Simulation summary

| Crystal | Symmetry | Case | Theory | Result |
|---|---|---|---|---|
| IrNi5Zn6 | Cmmm | (010) surface, 6.1 Å film | LDA | density of states within about 0.2 eV of the Fermi level 0.530 states/eV per atom |
| tetragonal Ta-Mo-Ir compound TaMoIr2 | P4/mmm, #123 | neutral tantalum vacancy, 32-atom simulation cell | r²SCAN+SOC | density of states within about 0.4 eV of the Fermi level 0.841 states/eV per atom |
| monoclinic ordered MgZr0.5Ti0.5N2 | P2/m, #10 | phosphorus incorporated on the nitrogen sublattice (next to 3 Mg, 1 Ti and 2 Zr), 1 in every 16 substituted | r²SCAN+rVV10 | substitution energy 3.7 eV |
| tetragonal Sr-Sc-Pt-In compound SrScPt2In | I-4m2, #119 | mercury incorporated on the indium sublattice, 1 in every 5 substituted | r²SCAN | lattice constant a 4.344 Å; lattice constant c 12.10 Å; mean distance from the doped site to its 8 nearest neighbours 2.931 Å; change in volume per atom -0.171 % |